Simulation summary

Mg3Hg2SSe4 [R3m] / BEEF-vdW / volume 28.1 Å3/atom